At the PET-MAD-S 1.6 (machine-learned potential) level, Ru₇Pt₃ [Amm2, orthorhombic] shows a frequency of the lowest Γ-point optical mode (negative values denote imaginary frequencies) of 62.81 cm^-1.